At the r²SCAN on HSE06 geometries level, the Fᵢ-Ti_Si complex in 4H-silicon carbide (4H polytype, charge 0, spin 1/2, on the quasi-cubic site of Si, about Cs symmetry, nucleus: Si with 4 C at 1.83 to 1.91 Å, 3.23 Å from the atom with the most spin, mean of 2 alike) (remark: this charge is never the stable one; the isotropic part lacks core polarization) shows an isotropic ²⁹Si hyperfine parameter A_iso of -24.0 MHz and an anisotropic HF interaction constant b for ²⁹Si (defined by A∥ = a + 2b) of -1.06 MHz. According to r²SCAN on HSE06 geometries, the Te_Si-Te_Si complex in diamond cubic silicon (charge +1, spin 1/2, about C3v symmetry, nucleus: Si with 4 Si at 2.35 to 2.36 Å, 4.49 Å from the atom with the most spin, mean of 3 alike) (remark: probably depends on the cell's size; the isotropic part lacks core polarization) has an isotropic ²⁹Si hyperfine parameter A_iso of -18.4 MHz and an anisotropic HF interaction constant b for ²⁹Si (defined by A∥ = a + 2b) of -0.28 MHz.